DFT results

With ωB97M-V//r²SCAN+rVV10, we obtain for Pt(MeCp)Me3 adsorbed on Si0.5Ge0.5(100), with OH on each dimer's Si and H on its Ge, on alternate sides of the row (coverage 0.82 per nm², intact) (remark: not checked against measurements; one random arrangement of the alloy) an Ead (negative values indicate attraction to the surface) of -0.83 eV.
With HSE06-D3//r²SCAN+rVV10, we obtain for butanal adsorbed on α-cristobalite SiO2(101) with 2.4 OSiMe3 and 2.4 OH per nm² (not dissociated, surface concentration 0.61E14 cm-2) (remark: not checked against measurements; distant slab atoms move, so it may depend on the cell's size; one of several forms of this termination; at best metastable, as a reacted form is lower in r2SCAN+rVV10) an Ead (negative values indicate attraction to the surface) of -0.74 eV.
Calculations on NH3/α-Al2O3(1-102) (clean surface) (not dissociated, surface concentration 0.82E14 cm-2) with r²SCAN+rVV10 yield an Ead (negative values indicate attraction to the surface) of -1.76 eV.
Calculations on CO on Ru(0001) with every fcc hollow filled by H (not dissociated, surface concentration 0.99E14 cm-2) with vdW-DF2 (remark: not checked against measurements) yield an Ead (negative values indicate attraction to the surface) of -0.47 eV.
Calculations on atomic N adsorbed on fluorinated anatase TiO2(101), with 5.2 terminal F and 5.2 bridging F per nm² (0.86/nm² coverage) with RPBE-D3//r²SCAN+rVV10 (remark: not checked against measurements; a bond of the surface opens) yield an Ead (negative values indicate attraction to the surface) of -1.18 eV and an energy of adsorption from half an isolated N2 molecule of 3.88 eV.
Calculations on RuCp2 adsorbed on bare RuAl(110) (not dissociated, surface concentration 1.00E14 cm-2) with r²SCAN+rVV10 (remark: this method missed its lab check; at best metastable, as a reacted form is lower in r2SCAN+rVV10) yield an Ead (negative values indicate attraction to the surface) of -0.97 eV.
With rev-vdW-DF2//r²SCAN+rVV10, we obtain for Ru(EtCp)2 adsorbed on amorphous InGaZnO4 with 6.9 OH per nm² (not dissociated, surface concentration 0.86E14 cm-2) (remark: not checked against measurements; one small patch, and a learned potential made the glass; the surface is metastable, as it has a lower form) an Ead (negative values indicate attraction to the surface) of -1.08 eV.
With r²SCAN+rVV10, we obtain for Cl2 on an amorphous HfO2 film surface with [OH] = 6.7 nm⁻² (not dissociated, surface concentration 0.84E14 cm-2) (remark: not checked against measurements; one small patch, and a learned potential made the glass) an Ead (negative values indicate attraction to the surface) of -0.68 eV.